At the Slack's formula on r2SCAN's elastic constants level, α-hafnium oxyphosphate shows a phonon thermal conductivity at T = 300 K (Slack model) of 4.16 W/m·K.
At the Slack's formula on r2SCAN+rVV10's elastic constants level, orthorhombic potassium tetrathioantimonate shows a phonon thermal conductivity at T = 300 K (Slack model) of 0.1 W/m·K.